## rhombohedral LaScP2 in #166
SCAN+rVV10 results
remark: doubtful: it includes the strain energy of another functional's geometry
formation energy: -1.68 eV per atom

## rhombohedral La2AlTe in #166
SevenNet-l3i5 (machine-learned potential) results
remark: doubtful: it relaxed to a cell whose proportions differ from the given one's by over 8%
formation energy: -0.87 eV per atom